DFT results

| compound | case | functional | remark | result |
|---|---|---|---|---|
| interstitially incorporated Cu in amorphous Zn2SiO4 | charge +2, mean over cells' lowest sites | r2SCAN meta-GGA | this method missed its lab check; a learned potential made the glass | shortest interatomic distance from Cu 1.83 angstrom |
| breakup of the free negative ion CFClBr⁻ into CClBr⁻ and F fragments | - | ωB97M-V//ωB97X-D3(BJ) | not checked against measurements | dissociation energy (T = 0 K) 4.69 eV |
| the aqueous cleavage of the Si-N bond of SiF3-N(SiH3)2 (a cluster model of silicon nitride) by water (helped by H3PO4) | 3 further explicit waters, etchant at 1 mol/L, associative path | ωB97M-V/C-PCM//B3LYP-D4 | this method missed its lab check; in ωB97M-V/SMD it lies below a neighboring minimum, so is no barrier from that side | Gibbs energy ΔG at 25 °C of transition state 2 (2 hydrogen transfers) referenced to infinitely separated reactants 42.0 kJ mol⁻¹ |
| pair of neutral Be and As atoms in vacuum | lowest electronic state found, positive if the As end is positive | scalar-relativistic r2SCAN | - | dipole moment at a separation of 0.8 Å 0.86 D; dipole moment at a separation of 0.9 Å 0.64 D; dipole moment at a separation of 1 Å 0.11 D; dipole moment at a separation of 1.1 Å -0.74 D; dipole moment at a separation of 1.2 Å -1.54 D; dipole moment at a separation of 1.3 Å -2.08 D |
| interstitial H at the asymmetric 52.2° grain boundary (3 -4 0)/(2 -11 10) (Σ75) in bcc Mo | site ranked 66 of 210 from the most stable by a learned potential, 0.67 solute atoms per nm² | r2SCAN meta-GGA | - | shortest H–Mo interatomic distance 1.92 angstrom; Bader charge of the H solute -0.50 e; V_Voronoi(H solute) 9.2 Å^3 |
| amorphous oxide of In and Ga in the atomic ratio 1:5 | O atom (neighbours Ga at 1.89 Å (which has 3 O), Ga at 1.93 Å (5 O), Ga at 1.94 Å (4 O); 2.62 Å from the defect) at an O vacancy holding one H (charge 0; as H on metal; the missing O was bonded to 3 Ga; nearest metals Ga at 1.8 Å, Ga at 1.9 Å, Ga at 2.2 Å, Ga at 3.3 Å and In at 3.9 Å) | r2SCAN meta-GGA | not checked against measurements; a learned potential made the glass; the structure isn't a minimum in HSE06; this form is never the stable one in HSE06 | oxygen-17 isotropic hyperfine coupling (HFC) -92.0 MHz; principal ¹⁷O HFCC (smallest in magnitude) -82.0 MHz; principal ¹⁷O hyperfine coupling constant of intermediate magnitude -83.0 MHz; ¹⁷O hyperfine principal value (largest in magnitude) -110 MHz |
| Al on In's site in free-standing monolayer InSe | - | HSE06 hybrid DFT | such sites, shapes and spins missed their lab check | μ_spin, net, at charge 0 0.0 μ_B; nearest-neighbour Al–Se distance in charge state 0 2.44 angstrom; Bader net charge on aluminum in charge state 0 1.96 e |
| amorphous 2:1:2 indium-gallium-zinc oxide | O atom (bonded to 2 In and 1 Ga; to 3 In and 1 Ga without the defect; 3.75 Å from the defect) at interstitial H (charge +1; as a hydroxyl; nearest metals Ga at 2.3 Å, Zn at 2.4 Å, Ga at 2.5 Å, Ga at 2.9 Å and In at 3.3 Å) | r2SCAN meta-GGA | such values missed their lab check; a learned potential made the glass; includes a lasting rearrangement of the glass | C_Q(¹⁷O) 3.12 MHz; quadrupole asymmetry parameter η 0.52 |
| amorphous Ga2O3 | O atom (of those within 4 Å) whose 1s level changes most at an O vacancy holding one H (charge -1; with two electrons trapped on metals) | LAK on r2SCAN geometries | such values missed their lab check; a learned potential made the glass; some sites include a lasting rearrangement of the glass; most sites are probably less stable than at charge +1 | average magnitude of C_Q = e²qQ/h for ¹⁷O across 12 sites 4.82 MHz; 12-site minimum of the magnitude of C_Q = eQV_zz/h for O-17 2.80 MHz; largest absolute ¹⁷O quadrupole coupling constant C_Q among 12 sites 7.04 MHz; ¹⁷O NQCC (C_Q) magnitude scatter (1σ, N = 12 sites) 1.10 MHz |
| Mg-Ge co-doped wurtzite GaN with 4.17% Mg and 4.17% Ge on the cation sites | stress-free, one quasi-random Ga44Mg2Ge2N48 cell | HSE06 hybrid DFT | this method missed its lab check | calculated band gap Eg (counting any defect levels) 3.1 eV |
| Mo(PF3)5(a) → Mo(PF3)4(a) + PF3(a) at the Si-terminated Mo3Si(110) surface | - | optB88-vdW//rev-vdW-DF2 | the same calculation in rev-vdW-DF2 missed its lab check; a ligand is bound by another atom than usual | reaction barrier measured from the adsorbed reactant 0.01 eV |
| O vacancy near an interface of the HfO2/SiO2/Si(110) stack | 3.5 Å into the amorphous HfO2 from interface 2, the first interface of SiO2 with HfO2, at a site bonded to 3 Hf | HSE06 hybrid DFT | one site in one model; one charge is only metastable; the glass itself may hold the carrier; the defect moves or rebonds away from this site; a nearby site is lower; a lower state of another sort isn't counted; this method missed its lab check; includes rebonding | optical (vertical) transition level ε_opt(0→+1) above the valence band edge of Si 0.55 eV; configuration coordinate displacement ΔQ for the +1/0 transition 18.4 amu^½ Å |
| Pt(MeCp)(CH2)(CH3)2 adsorbed on Si-terminated PtSi(011) (axes b < a < c) | - | RPBE//rev-vdW-DF2 | the same calculation in rev-vdW-DF2 missed its lab check | formation energy relative to Pt(s), CH4(g) and H2(g) 10.45 eV |
| a-InGaZnO4 at a low density of 5.24 g/cm³ | Ga atom (bonded to 4 O; 3.57 Å from the defect) at an O vacancy (charge +2; the missing O was bonded to 1 In, 1 Ga and 1 Zn; nearest metals In at 2.2 Å, Zn at 2.7 Å, Ga at 2.8 Å, Zn at 3.0 Å and Zn at 3.2 Å) | r2SCAN meta-GGA | such values missed their lab check; a learned potential made the glass | C_Q (e²qQ/h) of ⁷¹Ga -17.3 MHz; quadrupole asymmetry parameter η 0.31 |
| clean TiN(100) | reaction SiMe2(tBu)(NMe2) → C8H20NSi* + H* (by C-H scission, with the H going to the surface's N; SiMe2(tBu)(NMe2) = (tert-butyl)(dimethylamino)dimethylsilane), 1.16 nm² cell | r2SCAN+rVV10 | - | dTS(H–N) of the bond formed in the reaction 1.25 angstrom; dTS(C–H) of the bond cleaved in the reaction 1.55 angstrom; lower bound on ν_imag of the transition state 1196 cm-1 |
| gallium(III) arsenide | H(i)-Cu(Ga) complex, in its lowest form at each charge | HSE06 hybrid DFT | - | (0/1-) level relative to the valence band maximum 0.17 eV; dε(0/-1)/dP, referenced to the VBM -2 meV/GPa; pressure derivative of the (0/-1) level depth below the conduction-band minimum 120 meV/GPa |
| S_Ni substitutional defect at the (011) twin boundary of MnP-type NiSi | 1.51 solute atoms per nm² | r2SCAN + Landauer transport | this method missed its lab check on pure metals' clean boundaries; may not be converged | RA_doped − RA_clean 0.35 fΩ m²; area-normalized resistance 2.18 fΩ m²; mean probability of electron backscattering at the interface 55.1 %; specific Landauer conductance (per unit area) 0.2526 ×10¹⁵ S/m² |
| amorphous MoO3 with 4.1 OH per nm² (a model of molybdenum's native oxide) | inhibitor layer of (dimethylamino)trimethylsilane (bound by SiMe3(NMe2) + H* → SiC3H9* + C2H7N), 1.46 nm² cell | ωB97M-V//r2SCAN+rVV10 | r2SCAN+rVV10 missed its lab check on layers' densities and losses; one patch of a glass that a learned potential made | θ_sat, until sites run out or further molecules gain over 0.6 eV less than the first 3.4 molecules per nm² |
| the reaction N(CH3)2* → CH3NCH2* + H* on Al/Sc-terminated Al3Sc(111) | - | r2SCAN+rVV10//rev-vdW-DF2 | the same calculation in rev-vdW-DF2 missed its lab check | reaction barrier measured from the adsorbed reactant 0.83 eV |
| bare Si(001) slab with the (2×1) reconstruction | band of the bend of SiH bonded to three Si (2 modes per cell) at the reacting site after the step SiH2Cl2(g) → SiHCl2* + H* (at the two atoms of one dimer (bare Si and bare Si)), 2.4 nm² cell | r2SCAN+rVV10 | not checked against measurements; this method's intensities are noisy on Si and Ge, and weak ones by twofold or more; the product may have lower forms | integrated IR absorption intensity per cell, polarised along the surface normal 1.2 km/mol |
| porous organosilicate glass (SiCOH) with two methyl groups to three Si (modelled as Si27C18O45H54) | reaction Si-CH3 + NH3 → Si-NH2 + CH4 of one molecule with one Si-CH3 bond, at one 1.84 Å bond picked for a low transition state and for a low product, with the attacked Si bonded to 3 O and 1 C, and the leaving C to 3 H and 1 Si at angles of 111°, 111° and 111° to the bond, at the transition state | r2SCAN+rVV10 | the glass is a bond-switching model | imaginary wavenumber ν̃‡ with the spectator glass atoms fixed 796 cm-1; d(Si–C) between the attacked and leaving atoms 2.59 angstrom; separation between the Si under attack and the incoming molecule's N 1.85 angstrom; distance of the transferred hydrogen atom from the molecule's nitrogen atom 1.12 angstrom; C(leaving)–H(transferred) distance 1.62 angstrom |
| amorphous HfO2 with 6.7 OH/nm² | isopropanol adsorbed, 1.19 nm² cell | transition-state theory on HSE06-D3(BJ)//r2SCAN+rVV10 | not checked against measurements; one patch of a glass that a learned potential made | Arrhenius E_des for intact molecular desorption at 250 °C 1.14 eV; log10 of the rate coefficient for molecular desorption in s⁻¹ at 150 °C 3.6; log10 of the rate coefficient for molecular desorption in s⁻¹ at 250 °C 6.3; log10 of the rate coefficient for molecular desorption in s⁻¹ at 350 °C 8.0; log10 of the rate coefficient for molecular desorption in s⁻¹ at 450 °C 9.3 |
| amorphous SiO2 with 4.1 OH/nm² | SiHCl3 adsorbed, 1.45 nm² cell | transition-state theory on rev-vdW-DF2//r2SCAN+rVV10 | not checked against measurements; one patch of a glass that a learned potential made; the slab has a lower form | Arrhenius E_des for intact molecular desorption at 250 °C 0.46 eV; log10 of the rate coefficient for molecular desorption in s⁻¹ at 150 °C 10.4; log10 of the rate coefficient for molecular desorption in s⁻¹ at 250 °C 11.5; log10 of the rate coefficient for molecular desorption in s⁻¹ at 350 °C 12.2; log10 of the rate coefficient for molecular desorption in s⁻¹ at 450 °C 12.7 |
| aqueous reaction Si(OH)3-N(SiH3)2 + HF + CH3COOH (Si–N cleavage, silicon nitride cluster model) | 3 further explicit waters, etchant at 1 mol/L, its parts already together, associative path | PBE0-D3(BJ)/SMD//B3LYP-D4 | this method missed its lab check | Gibbs energy ΔG of the post-reactive complex relative to the reactants at infinite separation (25 °C) -26.4 kJ mol⁻¹ |